## LuOs2Si2 (I4/mmm)
PBEsol + Boltzmann transport results
remark: the same calculation in r2SCAN missed its lab check
phonon-limited electrical resistivity along a at 373 K: 23.7 uOhm cm
electron-phonon resistivity at 373 K along [001]: 18.8 uOhm cm
direction-averaged phonon-limited resistivity at 373 K: 21.8 uOhm cm

## LaPd (Cmcm)
r2SCAN + SOC + Boltzmann transport results
remark: the same calculation in r2SCAN missed its lab check
phonon-limited electrical resistivity along a at 373 K: 30.6 uOhm cm
phonon-limited electrical resistivity along b at 373 K: 39.8 uOhm cm
electron-phonon resistivity at 373 K along [001]: 22.4 uOhm cm
direction-averaged phonon-limited resistivity at 373 K: 29.3 uOhm cm

## NiAs-type IrSn (P63/mmc)
r2SCAN + Boltzmann transport results
remark: this method missed its lab check
phonon-limited electrical resistivity along a at 373 K: 9.98 uOhm cm
electron-phonon resistivity at 373 K along [001]: 21.9 uOhm cm
direction-averaged phonon-limited resistivity at 373 K: 12.2 uOhm cm

## CaAg (Cmcm)
RPBE + Boltzmann transport results
remark: the same calculation in r2SCAN missed its lab check
phonon-limited electrical resistivity along a at 373 K: 18.3 uOhm cm
phonon-limited electrical resistivity along b at 373 K: 14.8 uOhm cm
electron-phonon resistivity at 373 K along [001]: 8.70 uOhm cm
direction-averaged phonon-limited resistivity at 373 K: 12.6 uOhm cm

## CaNi2Ge2 (I4/mmm)
PBEsol + Boltzmann transport results
remark: the same calculation in r2SCAN missed its lab check
phonon-limited electrical resistivity along a at 373 K: 23.8 uOhm cm
electron-phonon resistivity at 373 K along [001]: 19.6 uOhm cm
direction-averaged phonon-limited resistivity at 373 K: 22.2 uOhm cm

## NiAs-type CuSn
PBEsol + Boltzmann transport results
remark: the same calculation in r2SCAN missed its lab check
phonon-limited electrical resistivity along a at 373 K: 6.27 uOhm cm
electron-phonon resistivity at 373 K along [001]: 8.40 uOhm cm
direction-averaged phonon-limited resistivity at 373 K: 6.85 uOhm cm

## NiSi (Pmmn), in the setting with a < b
r2SCAN + Boltzmann transport results
remark: this method missed its lab check
phonon-limited electrical resistivity along a at 373 K: 15.0 uOhm cm
phonon-limited electrical resistivity along b at 373 K: 14.4 uOhm cm
electron-phonon resistivity at 373 K along [001]: 9.00 uOhm cm
direction-averaged phonon-limited resistivity at 373 K: 12.1 uOhm cm

## 211 MAX phase Nb2AlC
r2SCAN + Boltzmann transport results
remark: this method missed its lab check
phonon-limited electrical resistivity along a at 373 K: 16.0 uOhm cm
electron-phonon resistivity at 373 K along [001]: 78.7 uOhm cm
direction-averaged phonon-limited resistivity at 373 K: 21.8 uOhm cm

## CaPd2P2 (I4/mmm)
RPBE + Boltzmann transport results
remark: the same calculation in r2SCAN missed its lab check
phonon-limited electrical resistivity along a at 373 K: 42.9 uOhm cm
electron-phonon resistivity at 373 K along [001]: 16.3 uOhm cm
direction-averaged phonon-limited resistivity at 373 K: 27.8 uOhm cm

## Ta3Be2 (P4/mbm)
r2SCAN + Boltzmann transport results
remark: this method missed its lab check; the phonons aren't converged; the mean free path is too short for Boltzmann transport to be reliable
phonon-limited electrical resistivity along a at 373 K: 49.1 uOhm cm
electron-phonon resistivity at 373 K along [001]: 27.8 uOhm cm
direction-averaged phonon-limited resistivity at 373 K: 39.1 uOhm cm

## MoP (P-6m2)
PBEsol + Boltzmann transport results
remark: the same calculation in r2SCAN missed its lab check
phonon-limited electrical resistivity along a at 373 K: 14.9 uOhm cm
electron-phonon resistivity at 373 K along [001]: 11.0 uOhm cm
direction-averaged phonon-limited resistivity at 373 K: 13.3 uOhm cm

## Au2InGa2 (P6_3/mmc)
r2SCAN + SOC + Boltzmann transport results
remark: the same calculation in r2SCAN missed its lab check
phonon-limited electrical resistivity along a at 373 K: 13.0 uOhm cm
electron-phonon resistivity at 373 K along [001]: 33.1 uOhm cm
direction-averaged phonon-limited resistivity at 373 K: 16.3 uOhm cm

## MgAu2Ga (P63/mmc)
r2SCAN + SOC + Boltzmann transport results
remark: the same calculation in r2SCAN missed its lab check
phonon-limited electrical resistivity along a at 373 K: 9.45 uOhm cm
electron-phonon resistivity at 373 K along [001]: 26.5 uOhm cm
direction-averaged phonon-limited resistivity at 373 K: 12.0 uOhm cm

## hexagonal close-packed Zn
PBEsol + Boltzmann transport results
phonon-limited electrical resistivity along a at 373 K: 6.64 uOhm cm
electron-phonon resistivity at 373 K along [001]: 7.46 uOhm cm
direction-averaged phonon-limited resistivity at 373 K: 6.89 uOhm cm

## NiAs-type RhTe
RPBE + Boltzmann transport results
remark: the same calculation in r2SCAN missed its lab check
phonon-limited electrical resistivity along a at 373 K: 34.2 uOhm cm
electron-phonon resistivity at 373 K along [001]: 30.1 uOhm cm
direction-averaged phonon-limited resistivity at 373 K: 32.7 uOhm cm

## Zr2Al (I4/mcm)
r2SCAN + Boltzmann transport results
remark: this method missed its lab check; the mean free path is too short for Boltzmann transport to be reliable
phonon-limited electrical resistivity along a at 373 K: 66.9 uOhm cm
electron-phonon resistivity at 373 K along [001]: 41.4 uOhm cm
direction-averaged phonon-limited resistivity at 373 K: 55.5 uOhm cm